Calculations on the homogeneous gas reaction in which Co(CH2CHCH2)(CO)3 and TiCl4 swap ligands to yield CoCl(CO)3 and Ti(CH2CHCH2)Cl3 with ωB97X-D3(BJ) yield a S(TS) − S(reactants) at 298 K and 1 bar, triplet path, step 1 of 2, reactants at infinite separation of -117.4 J/(mol K) and a ΔZPE‡ (triplet path, step 1 of 2, relative to separated reactants) of -11.3 kJ/mol.

With ωB97X-D3(BJ), we obtain for the homogeneous gas reaction in which SiH(OCH3)3 and SiH4 swap ligands to yield SiH2(OCH3)2 and SiH3OCH3 an activation entropy on the singlet pathway, T = 298 K, p = 1 bar, separated-reactant reference of -171.2 J/(mol K) and a zero-point contribution to the transition-state enthalpy relative to the separated reactants, singlet path of 11.6 kJ/mol.

Calculations on the gas-phase ligand exchange TaI5 + TiCl4 → TaClI4 + TiCl3I with ωB97X-D3(BJ) yield a singlet TS entropy with respect to the isolated reactants (step 1 of 2, 298 K, 1 bar) of -164.9 J/(mol K) and a change in zero-point energy from the free reactants to the transition state of step 1 of 2 on the singlet surface of 1.1 kJ/mol.

Calculations on the gas-phase ligand exchange MoCp2Cl2 + SiH3N(CH3)2 → Mo(N(CH3)2)Cp2Cl + SiH3Cl with ωB97X-D3(BJ) yield a singlet TS entropy with respect to the isolated reactants (step 2 of 2, 298 K, 1 bar) of -241.1 J/(mol K) and a change in zero-point energy from the free reactants to the transition state of step 2 of 2 on the singlet surface of 14.5 kJ/mol.

Calculations on the gas-phase protolysis PtF6 + HCl → PtClF5 + HF with ωB97X-D3(BJ) yield a S(TS) − S(reactants) at 298 K and 1 bar, triplet path, step 2 of 2, reactants at infinite separation of -90.8 J/(mol K) and a ΔZPE‡ (triplet path, step 2 of 2, relative to separated reactants) of 6.3 kJ/mol.

With ωB97X-D3(BJ), we obtain for the gas-phase ligand exchange between Ta(N(CH3)2)5 and SiH2Cl2 yielding TaH(N(CH3)2)4 and SiHCl2N(CH3)2 a singlet TS entropy with respect to the isolated reactants (step 2 of 2, 298 K, 1 bar) of -233.6 J/(mol K) and a change in zero-point energy from the free reactants to the transition state of step 2 of 2 on the singlet surface of 21.6 kJ/mol.

Calculations on the gas-phase reaction between RhCl3 and SiHCl yielding the insertion product Rh(SiHCl2)Cl2 with ωB97X-D3(BJ) (remark: a ground state's spin is unsure) yield a singlet TS entropy with respect to the isolated reactants (step 2 of 2, 298 K, 1 bar) of -180.8 J/(mol K) and a change in zero-point energy from the free reactants to the transition state of step 2 of 2 on the singlet surface of 11.6 kJ/mol.

With ωB97X-D3(BJ), we obtain for the gas-phase oxygen transfer Ir(EtCp)(CO) + N2O → IrO(EtCp)(CO) + N2 a singlet TS entropy with respect to the isolated reactants (step 2 of 2, 298 K, 1 bar) of -180.1 J/(mol K) and a change in zero-point energy from the free reactants to the transition state of step 2 of 2 on the singlet surface of 1.2 kJ/mol.

With ωB97X-D3(BJ), we obtain for gas-phase silyl group transfer between In(CH3)3 and Si2Cl6 producing In(SiCl3)(CH3)2 and SiCl3CH3 a singlet TS entropy with respect to the isolated reactants (step 2 of 2, 298 K, 1 bar) of -206.8 J/(mol K) and a change in zero-point energy from the free reactants to the transition state of step 2 of 2 on the singlet surface of 10.0 kJ/mol.

With ωB97X-D3(BJ), we obtain for the gas-phase reaction between WF6 and GeH2 yielding the insertion product W(GeH2F)F5 a singlet TS entropy with respect to the isolated reactants (step 1 of 2, 298 K, 1 bar) of -128.2 J/(mol K) and a change in zero-point energy from the free reactants to the transition state of step 1 of 2 on the singlet surface of 6.7 kJ/mol.